| Compound | Symmetry | Functional | Result | expt. |
|---|---|---|---|---|
| NdCrO3 | Pnma | HSE06 | crystal density 7.08 g/cc; E_compound − E_competing phases -99 meV/atom | density = 7.088 g/cm³ (perovskite, from unit-cell volume) |
| Sn2P2S6 | Cc | r²SCAN+rVV10 | crystal density 3.33 g/cc; E_compound − E_competing phases 21 meV/atom; cohesion energy 3.66 eV atom⁻¹ | Sn2P2S6 (monoclinic, first modification): density = 3.54 g/cm³ |
| zirconium nickel telluride (Zr₇Ni₂Te₂) | No. 44 | r2SCAN | crystal density 7.18 g/cc; E_compound − E_competing phases 66 meV/atom; cohesion energy 5.43 eV atom⁻¹; DOS at the Fermi level 0.85 per eV per atom | - |
| lithium palladium iodide (Li₂PdI₄) | No. 87 | r²SCAN+rVV10 | crystal density 4.66 g/cc; E_compound − E_competing phases 72 meV/atom; cohesion energy 2.75 eV atom⁻¹ | - |
| Si₃N₄ | No. 161 | PBE | crystal density 3.16 g/cc; E_compound − E_competing phases 146 meV/atom; cohesion energy 5.89 eV atom⁻¹ | Si3N4 (phase not stated): density = 3.187 g/cm³ (polycrystal, CVD, pore-free, 0.4 wt% C and 0.2 wt% O impurities); Si3N4 (α, P31c): cohesive energy = 3993.2 kJ/mol |
| potassium silver sulfide (KAgS) | No. 129 | r2SCAN | crystal density 4.20 g/cc; E_compound − E_competing phases 41 meV/atom; cohesion energy 2.99 eV atom⁻¹ | - |
| iron chromium oxide (Fe₃Cr₇O₁₆) | No. 6 | r²SCAN+U | crystal density 4.89 g/cc; E_compound − E_competing phases 52 meV/atom; DOS at the Fermi level 0.13 per eV per atom | - |
| LiAlSi₂N₄ | No. 7 | r2SCAN | crystal density 3.13 g/cc; E_compound − E_competing phases 2 meV/atom; cohesion energy 5.60 eV atom⁻¹ | - |
| Nb5Ir5Ga3As2 | I-4m2 | r2SCAN | crystal density 11.00 g/cc; E_compound − E_competing phases 34 meV/atom; cohesion energy 6.13 eV atom⁻¹; DOS at the Fermi level 0.63 per eV per atom | - |
| W-Rh-Sn compound W₆RhSn | No. 200 | PBE | crystal density 16.85 g/cc; cohesion energy 7.21 eV atom⁻¹; DOS at the Fermi level 0.47 per eV per atom | - |
| vanadium fluoride (VF₂) | No. 164 | r²SCAN+rVV10 | crystal density 4.09 g/cc; cohesion energy 5.19 eV atom⁻¹ | VF2 (P42/mnm): density = 3.96 g/cm³ (293 K) |
| TcO(SO₄) | No. 15 | r2SCAN | crystal density 4.12 g/cc; cohesion energy 4.70 eV atom⁻¹ | - |
| NaCu2TaS4 | Ama2 | PBE | crystal density 3.66 g/cc; cohesion energy 4.35 eV atom⁻¹ | - |
| KNi₅SiAs₂ | No. 123 | r2SCAN | crystal density 6.16 g/cc; cohesion energy 4.30 eV atom⁻¹; DOS at the Fermi level 0.444 per eV per atom | - |
| CeRuCu | P4/nmm | r2SCAN | crystal density 9.51 g/cc; cohesion energy 4.97 eV atom⁻¹; DOS at the Fermi level 0.89 per eV per atom | - |
| calcium osmium oxide (CaOs₂O₆) | No. 155 | r2SCAN | crystal density 7.91 g/cc; E_compound − E_competing phases 66 meV/atom; cohesion energy 5.52 eV atom⁻¹ | - |
| lithium nickel fluoride (Li₂Ni₃F₈) | No. 186 | r²SCAN+U | crystal density 4.03 g/cc; E_compound − E_competing phases 36 meV/atom | - |
| magnesium indium aluminum sulfide (MgInAlS₄) | No. 82 | PBE | crystal density 2.88 g/cc; cohesion energy 3.78 eV atom⁻¹ | - |
| lithium vanadium oxide (Li₃V₂O₅) | No. 2 | r2SCAN | crystal density 3.98 g/cc; E_compound − E_competing phases 40 meV/atom; cohesion energy 5.36 eV atom⁻¹ | - |
| Ce-Ni-Al compound CeNi₂Al₅ | No. 71 | r2SCAN | crystal density 4.89 g/cc; E_compound − E_competing phases -22 meV/atom; cohesion energy 4.52 eV atom⁻¹; DOS at the Fermi level 0.41 per eV per atom | - |
| Cs₂ThI₄Cl₂ | No. 139 | r²SCAN+rVV10 | crystal density 4.62 g/cc; E_compound − E_competing phases 11 meV/atom; cohesion energy 3.76 eV atom⁻¹ | - |
| titanium niobium bromide (TiNb₂Br₆) | No. 1 | r²SCAN+rVV10 | crystal density 5.18 g/cc; E_compound − E_competing phases 33 meV/atom; cohesion energy 4.16 eV atom⁻¹ | - |
| TlIF6 | P1 | r2SCAN | crystal density 5.11 g/cc; cohesion energy 2.80 eV atom⁻¹ | - |
| Sr₂AlSbO₆ | No. 166 | r2SCAN | crystal density 5.88 g/cc; E_compound − E_competing phases 47 meV/atom; cohesion energy 5.42 eV atom⁻¹ | - |